Computed values

Calculations on LaPd2Al4Si in P4/nmm, No. 129 with DFT (r2SCAN) yield a density of states N(E) averaged over approximately E_F ± 0.4 eV of 0.333 states/eV per atom. With hybrid DFT (HSE06), we obtain for neutral Si on the Ir site in SrIr2Si2 in I4/mmm, No. 139 (45-atom supercell) a density of states N(E) averaged over approximately E_F ± 0.4 eV of 0.270 states/eV per atom. Calculations on P substituting for N (site 3 of 3) in Hf3Zr2TiN6 in P-3m1 (1 in 24) with DFT-PBEsol yield a density of states N(E) averaged over approximately E_F ± 0.4 eV of 0.322 states/eV per atom. With hybrid DFT (HSE06), we obtain for a Ge-on-Ga substitution in Sc4RuCu2Ga in R-3m, No. 166 (sublattice concentration 1/4) a density of states N(E) averaged over approximately E_F ± 0.4 eV of 0.468 states/eV per atom. Calculations on a Mg-on-As substitution in Cu3AsS4 in P-43m, No. 215 (sublattice concentration 1/4) with OFR2 yield a density of states N(E) averaged over approximately E_F ± 0.4 eV of 0.481 states/eV per atom. With DFT-PBEsol, we obtain for a vanadium-on-Nb substitution in Ti2NbZn in P4/mmm, No. 123 (sublattice concentration 1/8) a density of states N(E) averaged over approximately E_F ± 0.4 eV of 1.040 states/eV per atom. Calculations on a neutral Sc interstitial in Sc3RuGa3Ge2 in P31m (54-atom cell) with DFT-PBEsol yield a density of states N(E) averaged over approximately E_F ± 0.4 eV of 0.382 states/eV per atom. With DFT (r2SCAN), we obtain for a neutral Ni vacancy (site 3 of 3) in Fe2CoNi5 in Pbam, No. 55 (32-atom supercell) a density of states N(E) averaged over approximately E_F ± 0.4 eV of 0.581 states/eV per atom, a spin polarization near the Fermi level of -52.99 %, a net spin magnetisation per cell of 44.24 μ_B and a maximum local spin moment of 3.159 μ_B.